Q: What does AM05 give for the (11-20) surface of TlPb (#166) (5.1 Å thick film)?
A: The work function is 3.65 eV.

Q: What does DFT-PBEsol give for a neutral oxygen vacancy in ZnO (zinc monoxide) (#139) ((001) biaxial strain ε = -0.8%, 32-atom cell, Zn-rich limit)?
A: The formation energy is 1.39 eV.

Q: What does DFT (LDA) give for an ultrathin sheet of VSnS₄ (#10) (2-layer stack)?
A: The calculated band gap is 0.00 eV.

Q: What does DFT (LDA) give for Mo4S4SeTe3 (P3m1)?
A: The formation energy is -0.65 eV/atom.

Task: estimate the DFT-PBE result for the (11-20) surface of Mg₂SSe (#160) (8.3 Å thick film).
Answer: surface energy 0.48 J/m2

Task: estimate the DFT-PBE result for a neutral gallium vacancy (site 1 of 2) in ScGa₂AlO₆ (#146) (relative to the pure elements, supercell of 40 atoms).
Answer: formation energy 8.74 eV

Q: What does DFT-PBEsol give for MnSTe (#29)?
A: The density of states within about 0.4 eV of the Fermi level is 0.833 states/eV per atom, the spin polarisation near the Fermi level is -77.93 % and the largest spin moment on one atom is 1.133 μB.

Q: What does DFT-PBEsol give for the (10-10) surface of α-quartz silicon(IV) oxide (#154) (7.1 Å thick film) (remark: doubtful: the cell's symmetry or starting geometry may have kept it from a lower structure)?
A: The mean distance to the nearest neighbour is 1.565 Å, the distance between the film's outermost nuclei is 6.188 Å and the shortest distance between two atoms is 1.537 Å.